DFT results

hybrid DFT (HSE06) gives Mo on In's site in bixbyite In2O3 (Ia-3) (charge +1, spin 1, on the In site with 6 O at a mean 2.19 Å, about C2 symmetry, nucleus: In with 6 O at 2.13 to 2.28 Å, 3.85 Å from the atom with the most spin, mean of 2 alike) (remark: rough, as it's sensitive to the k-mesh; the isotropic part lacks core polarization) a ¹¹⁵In isotropic hyperfine constant of 21.7 MHz and an anisotropic ¹¹⁵In hyperfine interaction constant b (A∥ = a + 2b) of 0.96 MHz. hybrid DFT (HSE06) gives the complex formed by W at the In position and a missing In atom in InGaZnO₄ (P2/m) (Ga and Zn ordered in rows, charge -1, spin 1/2, on the In site with 6 O at a mean 2.19 Å and the In site with 6 O at a mean 2.19 Å, about C1 symmetry, nucleus: In with 6 O at 2.09 to 2.25 Å, 3.27 Å from the atom with the most spin) (remark: sensitive to the k-mesh; the isotropic part lacks core polarization) a ¹¹⁵In isotropic hyperfine constant of 541 MHz and an anisotropic ¹¹⁵In hyperfine interaction constant b (A∥ = a + 2b) of 7.62 MHz. r²SCAN on HSE06 geometries predicts that the complex formed by In at the Hf position and S at the O position in m-HfO₂ (charge 0, spin 1/2, on the O site with 3 Hf at a mean 2.08 Å, about C1 symmetry, nucleus: In with 5 O at 2.07 to 2.38 Å and 1 S at 2.36 Å, part of the defect, 2.36 Å from the atom with the most spin) (remark: this charge is never the stable one; the isotropic part lacks core polarization) has a ¹¹⁵In isotropic hyperfine constant of 60.2 MHz and an anisotropic ¹¹⁵In hyperfine interaction constant b (A∥ = a + 2b) of 9.37 MHz. DD-PBE0 on HSE06 geometries predicts that an In-on-P antisite defect in cubic InP (F4̄3m) (charge +3, spin 1/2, about Cs symmetry, nucleus: In with 3 In at 2.87 to 3.06 Å and 2 P at 3.00 to 3.30 Å, part of the defect and with the most spin) (remark: this charge is never the stable one; the isotropic part lacks core polarization) has a ¹¹⁵In isotropic hyperfine constant of -360 MHz and an anisotropic ¹¹⁵In hyperfine interaction constant b (A∥ = a + 2b) of 136 MHz. DD-PBE0 on HSE06 geometries gives the complex formed by In at the Ga position and Mg at the Ga position in hexagonal GaN (charge 0, spin 1/2, about C1 symmetry, nucleus: In with 4 N at 2.07 to 2.13 Å, part of the defect, 4.6 Å from the atom with the most spin) (remark: may not be the lowest state of this charge; the cell is far too small for this state; sensitive to the k-mesh; the isotropic part lacks core polarization) a ¹¹⁵In isotropic hyperfine constant of -57.3 MHz and an anisotropic ¹¹⁵In hyperfine interaction constant b (A∥ = a + 2b) of 2.92 MHz.